Simulation summary

reaction Ru(CH2CHCHCH2)(PhEt)* → Ru(cyclo[C(CH2CH2)CHCHCHCHCH])(CH2CHCHCH2)* + H* on Ru(10-15) precovered with 1.2 PhEt per nm², 1.69 nm² cell, PhEt: ethylbenzene by harmonic transition-state theory on r2SCAN+rVV10//rev-vdW-DF2 (remark: the same calculation in rev-vdW-DF2 missed its lab check on clean surfaces' barriers; an adsorbate's ring lies on the surface, and has nearly left its metal; the barrier may be too high, as the path starts above the reactants' lowest state; may be too fast, as any rise to the separated fragments isn't counted) → log10 of the forward rate constant in s⁻¹ (200 °C) 3.3, log10 of the forward rate constant in s⁻¹ (300 °C) 4.7, log10 of the forward rate constant in s⁻¹ (400 °C) 5.8